compound  case  theory  remark  bond dissociation energy at 0 K [eV]
reaction WO2(OH)(g) → WO2(g) + OH(g)  -  ωB97M-V//ωB97X-D3(BJ)  not checked against measurements; spin-contaminated  5.32
reaction FeCl(CO)(g) → FeCl(g) + CO(g)  -  PBE0-D3(BJ)//ωB97X-D3(BJ)  not checked against measurements; a ground state's spin is unsure  1.69
NBr2 + Cl channel of gas-phase NClBr2 dissociation  -  PBE0-D3(BJ)//ωB97X-D3(BJ)  not checked against measurements  1.51
vapor-phase Rh(C2H4) splitting into one rhodium atom and C2H4  -  r2SCAN-D4//ωB97X-D3(BJ)  not checked against measurements; a ground state's spin is unsure; an atom's spin-orbit lowering may be too small  1.91
gas-phase dissociation HfEtCl3 → HfCl3 + C2H5  -  CCSD(T)//ωB97X-D3(BJ)  not checked against measurements  3.16
gas-phase dissociation nBuNH2 → NH2CH2CH2 + C2H5  parent molecule: butylamine  B2GP-PLYP-D3(BJ)//ωB97X-D3(BJ)  not checked against measurements  3.62
gas-phase dissociation SeCl(OEt) → SeCl + OEt  -  r2SCAN-D4//ωB97X-D3(BJ)  not checked against measurements; a structure keeps a stray imaginary mode  2.18
the gas-phase dissociation YI2(OH) → YI2 + OH  -  ωB97M-V//ωB97X-D3(BJ)  not checked against measurements  5.67
reaction MnCl(g) → Mn(g) + Cl(g)  -  ωB97M-V//ωB97X-D3(BJ)  not checked against measurements  3.33
gas-phase dissociation V(OMe)2 → V(OMe) + OCH3  -  PBE0-D3(BJ)//ωB97X-D3(BJ)  not checked against measurements  4.61
HfF3(PH3) + F channel of gas-phase HfF4(PH3) dissociation  -  B2GP-PLYP-D3(BJ)//ωB97X-D3(BJ)  not checked against measurements  7.00
SiCl3CHSiCl3 + H channel of gas-phase CH2(SiCl3)2 dissociation  parent molecule: bis(trichlorosilyl)methane  CCSD(T)//ωB97X-D3(BJ)  not checked against measurements  4.27
gas-phase dissociation ZrCl(OMe)3 → Zr(OMe)3 + Cl  -  ωB97M-V//ωB97X-D3(BJ)  not checked against measurements  5.20
the gas-phase dissociation IrHF3 → IrF3 + H  -  r2SCAN-D4//ωB97X-D3(BJ)  not checked against measurements  2.55
the gas-phase dissociation SnH2(AsH3) → SnH(AsH3) + H  -  PBE0-D3(BJ)//ωB97X-D3(BJ)  not checked against measurements  2.57
gas-phase dissociation MoMeF4 → MoMeF3 + F  -  CCSD(T)//ωB97X-D3(BJ)  not checked against measurements  4.11